DFT results

[DFT-r2SCAN] Ti2InP in P-6m2: density = 5.45 g cm⁻³, E_coh = 4.50 eV atom⁻¹, DOS(EF) = 0.602 per eV per atom
[DFT-r2SCAN] Ca3CdO4 in I4/mmm: density = 4.54 g cm⁻³, E_coh = 5.07 eV atom⁻¹